Computed values

Compound & System & Functional & Remark & Si 2p core-electron binding energy (CEBE) from the Fermi level, with one-line calibration to experiment [eV] \\
\hline
amorphous HfO2/amorphous SiO2 stack sandwiched between TiN(001) electrodes with 1.7 additional oxygen atoms/nm² & Si atom (bonded to 3 O at 1.61 to 1.66 Å and 1 Si at 2.41 Å; 1.4 Å from the defect's centre; 5.3 Å into the amorphous SiO2 from the electrode's outer plane) at an O vacancy (4.1 Å into the amorphous SiO2 from the electrode's outer plane) in a stack & r²SCAN ΔSCF & atoms' shifts narrowly missed their lab check; one small model of the interface; the stack has a lower, rebuilt form; the oxide's binding energies are probably too high & 103.29 \\